otherwise unpassivated Si(001)-2×1 surface, band of the bend of SiH bonded to two Ge and Si (the lower in wavenumber of 2 such; one mode per cell) at the reacting site after the step SiH2* → SiH* + H* (bridging neighbouring atoms of two dimers in one row (Ge and Ge)), A_cell = 2.4 nm² by r²SCAN+rVV10 (remark: not checked against measurements; the product may have lower forms) -> surface-normal component of the infrared intensity per cell 0.0 km/mol
uncovered (110) face of molybdenum, band of the up-and-down vibration of H bonded to three Mo (mixed with the in-plane vibration of H bonded to three Mo; the higher in wavenumber of 2 such; one mode per cell) at the reacting site before the step SiH2* → SiH* + H* (earlier: SiH4 dissociates at its bond to H, then the fragment gives H to the face), A_cell = 1.1 nm² by GGA-PBEsol (remark: not checked against measurements) -> surface-normal component of the infrared intensity per cell 0.2 km/mol
α-cristobalite SiO2(101) with 4.9 single silanols per nm², band of the torsion of OH bonded to Hf (one mode per cell) at the reacting site before the step Hf-O-H* + GaMe3 → Hf-O-GaMe2* + CH4 (earlier: HfCl4 binds at O-H and loses Cl as HCl, then H2O replaces the grafted group's Cl with OH, releasing HCl (three times)), 1.6 nm² cell by rev-vdW-DF2 (remark: not checked against measurements; less sure, as it couples to atoms that were held) -> surface-normal component of the infrared intensity per cell 18 km/mol
β-Si3N4(0001) functionalized with NH2 at 6.0/nm² and NH at 6.0/nm², band of the antisymmetric Si-N stretch of N bonded to Hf and two Si (one mode per cell) at the reacting site after the step N-HfCl2(NH2)* + NH3 → N-HfCl(NH2)2* + HCl (earlier: HfCl4 binds at N-H and loses Cl as HCl, then NH3 replaces the grafted group's Cl with NH2, releasing HCl), A_cell = 1.5 nm² by GGA-PBEsol (remark: not checked against measurements; the product may have lower forms; rough, from few k-points) -> sum of the two in-plane components of the infrared intensity per cell 810 km/mol
uncovered (0001) face of ruthenium, band of the torsion of CH3 bonded to N (the higher in wavenumber of 2 such; 6 modes per cell) at the reacting site after the step Ta(NMe2)5 → Ta(NMe2)4* + NMe2*, A_cell = 1.0 nm² by r²SCAN+rVV10 (remark: not checked against measurements; the product may have lower forms) -> surface-normal component of the infrared intensity per cell 0.3 km/mol
H-terminated diamond(111) (one H per surface C atom), band of the skeletal bend at N bonded to two C and Hf (mixed with the skeletal bend at Hf bonded to C and three N; symmetric Hf-N stretch of N bonded to two C and Hf; one mode per cell) at the reacting site after the step C-H* + Hf(NMe2)4 → C-Hf(NMe2)3* + HNMe2, A_cell = 0.9 nm² by rev-vdW-DF2 (remark: not checked against measurements; the product may have lower forms) -> surface-normal component of the infrared intensity per cell 2.2 km/mol
hydroxylated (001)-oriented monoclinic ZrO2 surface with 7.5 × 10¹⁴ bridging OH/cm², band of the symmetric C-H stretch of CH3 bonded to Si (3 modes per cell) at the reacting site after the step O-H* + SiMe3(NMe2) → O-SiMe3* + HNMe2, A_cell = 1.1 nm² by GGA-PBEsol (remark: not checked against measurements; the product may have lower forms; rough, from few k-points) -> sum of the two in-plane components of the infrared intensity per cell 11 km/mol
fully passivated Ge(100)-2×1 with one SH on each dimer atom along one side of the row and one H on each along the other, band of the antisymmetric C-H stretch of CH3 bonded to Si (6 modes per cell) at the reacting site after the step S-H* + SiMe3(NMe2) → S-SiMe3* + HNMe2, A_cell = 1.3 nm² by GGA-PBEsol (remark: not checked against measurements; the product may have lower forms) -> surface-normal component of the infrared intensity per cell 7.9 km/mol
uncovered (111) face of iridium, band of the skeletal bend at CH bonded to two C and Pt (mixed with the skeletal bend at C bonded to three C; the lower in wavenumber of 2 such; 2 modes per cell) at the reacting site after the step Pt(MeCp)Me3 → Pt(MeCp)Me2* + Me*, A_cell = 1.0 nm² by r²SCAN+rVV10 (remark: not checked against measurements; other bonds also changed, which the equation doesn't show; the product may have lower forms) -> surface-normal component of the infrared intensity per cell 1.3 km/mol
AlN(10-10) fully covered with Al–NH2 and N–H groups (one adsorbate per top-layer Al or N), band of the antisymmetric Al-N stretch of NH bonded to three Al (one mode per cell) at the reacting site after the step N-H* + HfCl4 → N-HfCl3* + HCl, A_cell = 0.9 nm² by GGA-PBEsol (remark: not checked against measurements; the product may have lower forms; less sure, as it couples to atoms that were held) -> surface-normal component of the infrared intensity per cell 0.4 km/mol
a-InGaZnO4 with 6.9 surface OH sites per nm², band of the Ga-O stretch of O bonded to Ga and W (mixed with the W-O stretch of O bonded to Ga and W; one mode per cell) at the reacting site after the step O-WF5* + H2O → O-WF4(OH)* + HF (earlier: WF6 binds at O-H and loses F as HF), A_cell = 1.2 nm² by GGA-PBEsol (remark: not checked against measurements; one small patch, and a learned potential made the glass; the product may have lower forms; less sure, as it couples to atoms that were held; rough, from few k-points) -> sum of the two in-plane components of the infrared intensity per cell 83 km/mol
hydroxylated α-Al2O3(0001), with 15.3 bridging OH per nm², band of the antisymmetric Hf-O stretch of O bonded to two Al and Hf (mixed with the skeletal bend at Al bonded to six O; the higher in wavenumber of 2 such; one mode per cell) at the reacting site after the step O-H* + (O)2HfCl2* → (O)3HfCl* + HCl (earlier: HfCl4 binds at O-H and loses Cl as HCl, then the grafted group loses Cl as HCl to another O-H), 1.4 nm² cell by GGA-PBEsol (remark: not checked against measurements; the product may have lower forms; less sure, as it couples to atoms that were held) -> surface-normal component of the infrared intensity per cell 5.5 km/mol
hydroxylated monoclinic HfO2(-111), with 2.3 terminal OH and 2.3 bridging OH per nm², band of the O-H stretch of weakly hydrogen-bonded OH bonded to two Hf (one mode per cell) at the reacting site after the step O-H* + SiH3(NSi2H6) → O-SiH3* + disilazane, 1.3 nm² cell by r²SCAN+rVV10 (remark: not checked against measurements; the product may have lower forms) -> surface-normal component of the infrared intensity per cell 14 km/mol
Si0.5Ge0.5(100), with OH on each dimer's Si and H on its Ge, on alternate sides of the row, band of the Ge-H stretch of GeH bonded to Ge and two Si (one mode per cell) at the reacting site before the step O-H* + SiMe3(NMe2) → O-SiMe3* + HNMe2, A_cell = 1.2 nm² by GGA-PBEsol (remark: not checked against measurements; one random arrangement of the alloy) -> surface-normal component of the infrared intensity per cell 21 km/mol
pristine GaN(10-10), band of the torsion of CH3 bonded to N (mixed with the skeletal bend at Ga bonded to four N; motion of the slab's own bonds; one mode per cell) at the reacting site after the step SiMe3(NMe2) → SiMe3* + NMe2*, A_cell = 1.0 nm² by r²SCAN+rVV10 (remark: not checked against measurements; the product may have lower forms; less sure, as it couples to atoms that were held) -> surface-normal component of the infrared intensity per cell 0.1 km/mol
pristine MgO(100), band of the C-H stretch of CH3 bonded to N (the 2nd highest in wavenumber of 3 such; 2 modes per cell) at the reacting site after the step SiMe3(NMe2) → SiMe3* + NMe2*, A_cell = 1.4 nm² by r²SCAN+rVV10 (remark: not checked against measurements; the product may have lower forms) -> surface-normal component of the infrared intensity per cell 160 km/mol